Simulation summary

interstitial H near the interface of SiO2 on relaxed Si0.25Ge0.75(001), depth 8.7 Å in Si₀.₂₅Ge₀.₇₅ from interface 1, 1 Ge + 1 Si neighbours for q = +1, 1 Si for q = -1; HISS (remark: one site in one model; shallow levels aren't counted; its depth differs with its charge); q(E_F = E_VBM), Si₀.₂₅Ge₀.₇₅ 1 e; q(E_F = E_CBM), Si₀.₂₅Ge₀.₇₅ -1 e